Calculated properties

PBEsol run on HgZn2SeTe2 (Pm) finished: VRH shear modulus G = 20.29 GPa, modulus of elasticity (Hill average) = 53.65 GPa, polycrystalline Poisson's ratio ν (Hill average) = 0.322